First-principles data

the reaction Ti(CH3CH(CH3)O)(NH3)* → Ti(CH3CH(CH3)OH)(NH2)* on N/Ti-terminated TiN(100) by rev-vdW-DF2 (remark: this method missed its lab check; a reactant or product has no intact minimum) -> transition-state energy relative to the adsorbed reactant 1.28 eV
CCHCC(a) → CHC(a) + C2(a), IrAl(110), Al/Ir termination by rev-vdW-DF2 (remark: this method missed its lab check) -> transition-state energy relative to the adsorbed reactant 1.13 eV
CHCCCH2CHCO* dissociation into CHCH2CCCH* and CO* on Rh(211) by r2SCAN+rVV10//rev-vdW-DF2 (remark: the same calculation in rev-vdW-DF2 missed its lab check; the slab's lower magnetic state isn't used) -> transition-state energy relative to the adsorbed reactant 0.44 eV
SiH2N(CH3)2* dissociation into N(CH3)2* and SiH2* on Mo(321) by RPBE//rev-vdW-DF2 -> transition-state energy relative to the adsorbed reactant 0.31 eV
elementary step Mo(NH3)Br3* → Mo(NH2)Br3* + H* on β-Mo2N(001) (Mo/N termination) by RPBE//rev-vdW-DF2 (remark: the barrier may be far too high, as the path may not begin at the reactant's lowest pose) -> transition-state energy relative to the adsorbed reactant 0.86 eV
H elimination from cyclo[CH2CH2CHCHCH]* on Ir(211) to give CpH* + H* by RPBE//rev-vdW-DF2 -> transition-state energy relative to the adsorbed reactant 0.26 eV
AlCl3F(ads) → AlCl2F(ads) + Cl(ads) on Al-terminated γ-TiAl(110) by RPBE//rev-vdW-DF2 -> transition-state energy relative to the adsorbed reactant 0.00 eV
dissociation of adsorbed CCCC(CF2)O into CCCC(CF)O* and F* on Al-terminated θ-CuAl2(001) by r2SCAN+rVV10//rev-vdW-DF2 (remark: the same calculation in rev-vdW-DF2 missed its lab check) -> transition-state energy relative to the adsorbed reactant 0.40 eV
dissociation step CCC(ad) → C2(ad) + C(ad) on δ-Ni2Si(100) with nickel termination (unit cell with b < a < c) by rev-vdW-DF2 (remark: this method missed its lab check; the surface itself rearranges) -> transition-state energy relative to the adsorbed reactant 1.42 eV
elementary step *C2H5 → *C2H4 + *H on the Ni/Si-terminated (010) facet of NiSi in the cell setting with b < a < c by optB88-vdW//rev-vdW-DF2 (remark: the same calculation in rev-vdW-DF2 missed its lab check) -> transition-state energy relative to the adsorbed reactant 1.39 eV
*WHO2Cl → *WO2Cl + *H over W(110) by r2SCAN+rVV10//rev-vdW-DF2 (remark: the same calculation in rev-vdW-DF2 missed its lab check; the top lies below the separated reactants or products) -> transition-state energy relative to the adsorbed reactant -0.02 eV
reaction Ru(C2H5)Cp(CO)2* → Ru(cyclo[CCHCHCHCH])(C2H5)(CO)2* + H* on Ru(0001) precovered with 10.1 H per nm², 1.59 nm² cell by optB88-vdW//rev-vdW-DF2 (remark: the same calculation in rev-vdW-DF2 missed its lab check on clean surfaces' barriers; the search may have missed a lower arrangement of the layer) -> transition-state energy relative to the adsorbed reactant 0.59 eV, transition-state energy referenced to the vapour-phase reactant -1.79 eV, ΔΔE_TS (covered − clean, each vs. gas phase) 0.56 eV